Computed values

Si, Ge$_{\mathrm{Si}}$–H$_{\mathrm{i}}$, charge 0, spin 1/2, about C3v symmetry, nucleus: Si with 4 Si at 2.34 to 2.36 Å, 8.15 Å from the atom with the most spin, mean of 3 alike; HSE06 (remark: this charge is never the stable one; probably depends on the cell's size); spin-up minus spin-down electron count in the atom's Voronoi cell: 0.011 electrons; net s-electron spin within the atom's projector augmented-wave sphere: 0.003 electrons; atomic p spin population ρ$_p$ (PAW sphere): 0.002 electrons